First-principles data

| Formula | Space group | System | Theory | Computed electronic band gap [eV] |
|---|---|---|---|---|
| La3Mg4Lu | P4/mmm | +2.25% biaxial strain in the (001) plane | DFT-HSE06 | 0.00 |
| titanium vanadium tungsten nitride Ti3VWN5 | R3m | - | TM | 0.00 |